With r2SCAN-D4//ωB97X-D3(BJ), we obtain for RuCl4 + HI → RuCl3I + HCl (gas-phase protonolysis) (remark: the same calculation in ωB97M-V missed its lab check on transition metals' reaction enthalpies; a ground state's spin is unsure) a H(products) − H(reactants) at 298 K of -37.8 kJ mol⁻¹.
With HSE06//r2SCAN+rVV10, we obtain for adatom–rest-atom Si(111)(2×2) dosed from the pristine state to 7.8 adsorbed HF per nm² (1.53 nm² cell) (remark: a rebuilt layer, which a real surface needn't reach; r2SCAN+rVV10 missed its lab check on level shifts) a modification-induced vacuum level shift, measured against the potential deep inside the slab of 1.11 eV.
With LC-ωPBE-D3(BJ)/SMD//B3LYP-D4, we obtain for Si-H bond oxidation by aqueous ClO⁻ (SiGe cluster model SiH(GeH3)2-H) (3 further explicit waters, etchant at 1 mol/L, multistep oxidation) (remark: this method missed its lab check; only the oxidant's O transfer was searched, and its Cl transfer may be much faster) an overall free-energy barrier ΔG‡ (25 °C, largest climb from the reactants or any earlier minimum) of 129.0 kJ mol⁻¹ and a decadic logarithm of the Eyring–Polanyi rate per bond in s⁻¹ at 25 °C with etchant at 1 mol dm⁻³ of -9.8.
With r2SCAN+rVV10, we obtain for the etch step (*N)2(*NH)SiCl + HF(g) + NH3(g) → (*N)2SiClF + *NH2 + NH3(g) (HF breaking the Si-N back bond (to *NH), with NH3 as the proton's relay) on β-Si3N4(0001) with 6.0 Cl and 6.0 NH per nm² (1.50 nm² cell) (remark: one edge is a state of the slab's back) a slab valence band maximum (VBM) including surface states, relative to vacuum, before reaction of -6.42 eV and a vacuum-aligned LUMO level of the starting slab of -1.85 eV.
With HSE06, we obtain for a near-interfacial O_i defect in the SiO2-on-4H-SiC(11-20) structure (0.0 Å into the amorphous SiO2 from interface 1, bonded to 3 Si at charge +2, bonded to 2 Si at charge -2, Fermi level at the VBM of 4H-SiC, against O2 molecules) (remark: one site in one model; the defect moves or rebonds away from this site; not checked against measurements) a formation energy (q = -1) of 2.66 eV and a formation energy (q = -2) of 4.59 eV.
With r2SCAN, we obtain for the 54 Zn atoms in amorphous In-Zn oxide (In:Zn = 1:3) (defect-free, quenched sample 7) (remark: not checked against measurements; a learned potential made the glass) a site-to-site standard deviation of the initial-state zinc 1s core-level shift of 0.29 eV, a lowest initial-state Zn 1s core-level shift (CLS) with respect to the mean binding energy of -0.66 eV and a most positive initial-state Zn 1s chemical shift from the average binding energy of these zinc atoms of 0.91 eV.
Calculations on an N dangling bond (backed by two Si) with Se in place of the N near the interface of Si2N2O on Si(001) (0.4 Å into the amorphous Si2N2O from interface 1) with HISS (remark: one site in one model; shallow levels aren't counted) yield a q for all E_F within the Si band gap of 0.00 e.
With HSE06, we obtain for a Zr–vacancy defect pair (Zr_{Si}–V_{Si}) in quartz (SiO2) (P3_221, no. 154) (net spin 1 μB at charge +1 and 0 μB at charge 0) (remark: such values missed their lab check) an effective phonon energy at charge +1, +1/0 configuration coordinate of 21 meV, an E_rel (q = 0, from the q = +1 geometry) of 1.96 eV, a Huang–Rhys factor on the q = 0 potential energy surface, starting from the q = +1 structure of 54, an effective phonon energy at charge 0, +1/0 configuration coordinate of 32 meV and a full width at half maximum of the emission band at 0 K for electron capture at charge +1 of 0.65 eV.
With harmonic transition-state theory on RPBE//rev-vdW-DF2, we obtain for the elementary step CH3CH(CH3)OH(ad) → CH3C(CH3)OH(ad) + H(ad) on acac-modified Mo(110) (ligand density 2.3 nm⁻²) (1.75 nm² cell, acac: acetylacetonate) (remark: the layer has a lower arrangement that the search missed; the barrier may be too high, as the path starts above the reactants' lowest state; may be too fast, as any rise to the separated fragments isn't counted) a log10 of the reactive sticking probability at 300 °C, assuming no blocking by the layer of -22.5.
Calculations on the reactant complex of the gas-phase protolysis MoH2Cp2 + CH3CH2OH → MoH(CH3CH2O)Cp2 + H2 (singlet) with ωB97X-D3(BJ) yield an internuclear distance R(H–H) of the bond created by the reaction of 1.91 angstrom and a Mayer bond index for the H-H bond formed by the reaction of 0.04.
Calculations on SiHI2 adsorbed on Si-terminated NbSi2(10-12) precovered with 9.1 Cl per nm² (1.53 nm² cell) with RPBE//rev-vdW-DF2 (remark: the same calculation in rev-vdW-DF2 missed its lab check on clean surfaces; the surface itself rearranges; the layer rearranges into a higher form than its reference, and a lower one may exist; an adsorbed state may be short-lived; the layer has a lower arrangement that the search missed; the search may have missed a lower arrangement of the layer; may include a further rebuilding of the surface) yield an adsorption energy relative to that on the clean surface (positive = destabilized) of 1.44 eV.
Calculations on NbCl5 + CH3SH → Nb(CH3S)Cl4 + HCl (gas-phase protonolysis) with ωB97X-D3(BJ) yield an entropy of the singlet transition state relative to the separated reactants at 298 K and 1 bar of -166.4 J/(mol K) and a ΔZPVE from the separated reactants to the singlet TS of -3.7 kJ mol⁻¹.
Calculations on an O atom (bonded to 4 Zn; 3.96 Å from the defect) at interstitial H (charge -1; as H on metal; nearest metals Zn at 1.7 Å, Ga at 1.9 Å, Zn at 2.1 Å, Ga at 2.4 Å and Zn at 2.9 Å) in amorphous In-Ga-Zn-O (In:Ga:Zn = 1:3:6) with r2SCAN (remark: such values missed their lab check; a learned potential made the glass; usually not the lowest form at this charge) yield an electric quadrupole coupling constant C_Q of the O-17 nucleus of 1.33 MHz and an asymmetry parameter of the nuclear quadrupole interaction of 0.34.
Calculations on the gas-phase dissociative electron attachment e⁻ + Mg(OH)(dmap) → Mg(OH)⁻ + dmap (dmap: 1-dimethylamino-2-propoxo) with r2SCAN-D4//ωB97X-D3(BJ) (remark: not checked against measurements) yield a 0 K thermochemical threshold energy of 3.43 eV.
Calculations on gaseous SeF4 (name: selenium tetrafluoride) with binary-encounter-Bethe (BEB) theory on G0W0 levels//ωB97X-D3(BJ) (remark: not checked against measurements) yield a σ_ion (total, electron impact, 15 eV) of 0.0735 Å², a σ_ion (total, electron impact, 20 eV) of 1.05 Å², a σ_ion (total, electron impact, 30 eV) of 3.44 Å², a σ_ion (total, electron impact, 50 eV) of 6.12 Å², a σ_ion (total, electron impact, 70 eV) of 7.27 Å² and a σ_ion (total, electron impact, 100 eV) of 7.80 Å².
Calculations on the reaction Cu(hfac)(vtms)* → Cu(CF3C(O)CC(CF3)O)(vtms)* + H* on Cu(111) (hfac: hexafluoroacetylacetonate, vtms: vinyltrimethylsilane, SiC5H12) with harmonic transition-state theory on RPBE//rev-vdW-DF2 (remark: the reactant is unbound in this method, so this means little) yield a log10 k_f(200 °C) in s⁻¹ of -15.5, a log10 k_f(300 °C) in s⁻¹ of -10.6 and a log10 k_f(400 °C) in s⁻¹ of -7.2.
With r2SCAN+rVV10//rev-vdW-DF2, we obtain for bond scission in Co(CO)3(NO)* to give Co(CO)3* and NO* on the CoAl(110) slab terminated by Al and Co and precovered with cobalt at 17.6 atoms/nm² (0.91 nm² cell) (remark: the same calculation in rev-vdW-DF2 missed its lab check on clean surfaces' barriers; the energy of spin polarization is rev-vdW-DF2's; no saddle was found on the path; the slab's lower magnetic state isn't used) an apparent barrier along the proposed path, referenced to the gas-phase reactant of -4.73 eV.
With HSE06 on r2SCAN geometries, we obtain for an O atom (bonded to 4 In; 3.76 Å from the defect) at an O vacancy (charge 0; the missing O was bonded to 2 In and 1 Ga; nearest metals In at 1.7 Å, In at 1.9 Å, Ga at 2.0 Å, In at 3.6 Å and In at 3.8 Å) in amorphous In-Ga oxide (In:Ga = 2:1) (remark: such values missed their lab check; a learned potential made the glass) an electric quadrupole coupling constant C_Q of the O-17 nucleus of 3.24 MHz.
Calculations on the nearest metal to an H on metal at an O vacancy holding one H (charge -1; with two electrons trapped on metals) in amorphous In-Ga-O with In:Ga = 1:2 with LAK ΔSCF on r2SCAN geometries (remark: not checked against measurements; a learned potential made the glass; without the cell's charged background, about 0.2 eV higher per unit of positive charge; some sites may ionize in a larger cell; some sites aren't minima in HSE06; some sites include a lasting rearrangement of the glass; most sites are probably less stable than at charge +1) yield a mean Ga 2p core-level binding-energy shift over 21 Ga sites (relative to the Ga mean in the defect-free film) of -0.14 eV, a ΔE_B(Ga 2p) relative to the Ga average in the defect-free film (minimum of 21 Ga sites) of -0.56 eV, a shift in Ga 2p core-electron binding energy (ΔCEBE) from the Ga average of the film without defects, maximum of 21 gallium sites of 0.36 eV, a Ga 2p XPS binding energy shift from the gallium average of the defect-free film, mean of the 12 sites coordinated to 3 O and 1 H of -0.20 eV and a Ga 2p XPS binding energy shift from the gallium average of the defect-free film, mean of the 9 sites coordinated to 4 O and 1 H of -0.07 eV.
With r2SCAN+rVV10, we obtain for the band of the skeletal bend at CH2 bonded to C and two Ru (mixed with the symmetric Ru-C stretch of CH2 bonded to C and two Ru; one mode per cell) at the reacting site after the step Et* → CH2=CH2* + H* (earlier: Et is adsorbed alone) on bare Ru(0001) surface (1.0 nm² cell) (remark: such values missed their lab check in r2SCAN+rVV10; the product may have lower forms) a vibrational frequency in the harmonic approximation of 465 cm-1 and a harmonic frequency of the deuterated isotopologue (D replacing H) of 430 cm-1.
With ωB97M-V/C-PCM//B3LYP-D4, we obtain for the reaction of HBr with In(OH)2(H2O)–NH2 (model compound for InN) that cleaves the In–N linkage in aqueous solution (3 further explicit waters, etchant at 1 mol/L, its parts already together, a path on which the metal first binds the new group) (remark: this method missed its lab check; the change with temperature is unreliable; the metal has fewer neighbors than in many solids, so may react far more easily than its film; the metal may hold too few waters; ωB97M-V's barriers on metals are below measured ones) a lg(k/s⁻¹) per bond from Eyring theory at 80 °C and c(preassociated etchant) = 1 mol/L of 5.4.
With r2SCAN+rVV10, we obtain for the etch step (*C)3CH + H(g) → (*C)2CH2 + *C• (H• breaking the C-C back bond) on diamond(111) bearing one H atom on each of its top C atoms (0.88 nm² cell) (remark: its k-points omit Γ, so the gap may be too wide) a slab valence band maximum (VBM) including surface states, relative to vacuum, before reaction of -3.98 eV and a vacuum-aligned LUMO level of the starting slab of -0.59 eV.
Calculations on a N–Zn defect pair (N_{O}–Zn_{Sn}) in rutile SnO2 (P4_2/mnm, no. 136) (charge 0, spin 1/2, about C1 symmetry, nucleus: Sn with 5 O at 2.02 to 2.11 Å and 1 N at 2.16 Å, 2.16 Å from the atom with the most spin) with DD-PBE0 on HSE06 geometries yield a Voronoi spin population of the atom of -0.004 electrons.
Calculations on C on Ge's site next to P on Ge's site in diamond-cubic Ge (Fd-3m) (at the measured lattice, charge -1, C3v symmetry) with r2SCAN yield an average distance between the defect C and its 3 neighbouring Ge atoms in a supercell of 64 lattice sites sampled at a single k-point of 1.963 angstrom, an average distance between the defect P and its 3 neighbouring Ge atoms in a supercell of 64 lattice sites sampled at a single k-point of 2.375 angstrom and a net integrated spin magnetization of 0 μB.
With r2SCAN+rVV10, we obtain for the reaction B-O + HCl → B-Cl + H-O of one molecule with one B-O bond in B-doped silica glass with B/Si = 4/15 (simulated as Si30B8O72) (at one 1.37 Å bond picked for a low transition state, with the attacked B bonded to 3 O, and the leaving O to 1 B and 1 Si at an angle of 130° to the bond) (remark: this method missed its lab check on reaction energies; the glass is a bond-switching model; the attacked bond doesn't fully break) an energy of reaction from the separated gas molecule and glass, negative when energetically favored of 0.09 eV.
With HSE06 on r2SCAN geometries, we obtain for an H on metal at an O vacancy holding one H (charge +1) in amorphous Ga-Zn-O with Ga:Zn = 1:2 (remark: such values missed their lab check, which had only other elements; a learned potential made the glass; some sites include a lasting rearrangement of the glass) an arithmetic mean of the ²H C_Q magnitudes at 21 sites of 0.067 MHz, a smallest absolute ²H quadrupole coupling constant C_Q among 21 sites of 0.038 MHz, a ²H C_Q magnitude (max. of 21 sites) of 0.092 MHz, a ²H C_Q magnitude std. dev. (1σ, 21 sites) of 0.013 MHz, a size of the quadrupole coupling C_Q of ²H, mean over the 13 sites where it's bonded to 1 Ga and 1 Zn of 0.069 MHz and a magnitude of the ²H quadrupole coupling constant C_Q (e²qQ/h), mean of 5 sites bonded to 2 Zn of 0.057 MHz.
Calculations on a Ti–H defect pair (Ti_{Al}–H_{i}) in AlN (net spin 0 μB at charge 0 and 1 μB at charge -1) with HSE06 (remark: such values missed their lab check) yield a luminescence band width at 0 K for capture of a hole by the defect with charge -1 of 0.60 eV.
Calculations on SnSSe(Se-Sn-S)/SnSe2 on sliding AbC AcB → AbC BaC, SnSSe on top and its atoms listed from the bottom (sites lettered from the bottom, anions in capitals, strained to a common lattice) with r2SCAN+rVV10 (remark: not checked against measurements) yield an interlayer binding energy per unit area for the AbC AcB stacking of 16.31 meV Å⁻², a barrier height for sliding out of AbC AcB stacking of 20.31 meV per unit cell, a sliding barrier per unit area out of AbC AcB stacking of 1.646 meV Å⁻², a barrier height for sliding out of AbC BaC stacking of 15.88 meV per unit cell and a max. interlayer shear stress τ_max leaving AbC AcB stacking order of 368 MPa.
With transition-state theory with Eckart tunneling on PBE0-D3(BJ)//ωB97X-D3(BJ), we obtain for the gas-phase reaction WF6 + SiCl(OSiH3)3 → WClF5 + SiF(OSiH3)3 (second reactant: a molecular model of a chloride; surface modeled: silica) (remark: not checked against measurements) a log10 k at 100 °C (high-pressure limit, k in cm³ molecule⁻¹ s⁻¹) of -33.8, a log10 k at 200 °C (high-pressure limit, k in cm³ molecule⁻¹ s⁻¹) of -30.1, a log10 k at 300 °C (high-pressure limit, k in cm³ molecule⁻¹ s⁻¹) of -27.6 and a log10 k at 400 °C (high-pressure limit, k in cm³ molecule⁻¹ s⁻¹) of -25.8.
With r2SCAN, we obtain for an O atom (bonded to 1 In and 2 Ga; 3.91 Å from the defect) at an O vacancy with one H 5.5 Å away (charge +1; as H on metal; the missing O was bonded to 1 In and 2 Ga; the metals nearest to the vacant site are Ga at 1.8 Å, Ga at 2.1 Å, In at 2.3 Å, Ga at 2.8 Å and Ga at 3.3 Å) in amorphous In-Ga-Zn oxide (In:Ga:Zn = 2:3:1) (remark: not checked against measurements; a learned potential made the glass; without the cell's charged background, about 0.2 eV higher per unit of positive charge; with the core hole its sign may differ) an initial-state O 1s core-level binding energy shift relative to the O average in the defect-free film of 0.07 eV and an O 1s binding energy shift in the initial-state approximation, relative to the same atom without the defect of 0.10 eV.
With LAK on r2SCAN geometries, we obtain for an In atom (with a share of the trapped electrons; neighbours O at 2.12, 2.17 and 2.22 Å; H at 2.22 Å; nearest metal In at 2.92 Å; 1.65 Å from the defect) at an O vacancy holding one H (charge -1; as H on metal; the missing O was bonded to 3 In; nearest metals In at 1.7 Å, In at 1.7 Å, In at 2.2 Å, Zn at 3.1 Å and Zn at 3.3 Å) in underdense amorphous InGaZnO4 of density 4.75 g/cm³ (remark: such values missed their lab check, which had only other elements; a learned potential made the glass; it may ionize in a larger cell; metals trap two of the electrons, and in HSE06 such forms are almost never as stable as charge +1; the sign means little, as η is near 1) a ¹¹⁵In C_Q of -317 MHz and an asymmetry parameter of the nuclear quadrupole interaction of 0.90.
With r2SCAN, we obtain for a Zn atom (bonded to 4 O; 3.55 Å from the defect) at interstitial H (charge +1; as a hydroxyl; nearest metals Zn at 2.4 Å, Ga at 2.4 Å, In at 2.6 Å, In at 2.6 Å and In at 2.7 Å) in amorphous In-Ga-Zn-O (In:Ga:Zn = 1:2:1) (remark: such values missed their lab check; a learned potential made the glass) a C_Q(⁶⁷Zn) of 16.2 MHz and an asymmetry parameter of the nuclear quadrupole interaction of 0.67.